Calculated properties

InGeSe (R-3m), carriers: holes | HSE06 with spin-orbit coupling where it matters, at 300 K | hole density-of-states effective mass (HSE06): 0.83 m₀
tetragonal YOF (P4/nmm) | HSE06 with spin-orbit coupling where it matters, at 300 K | hole density-of-states effective mass (HSE06): 8.66 m₀